Calculated properties

Calculations on ordered Ga0.5Al0.5N [I-42d] with DFT (PBEsol) yield a Debye temperature from elastic constants of 726.0 K.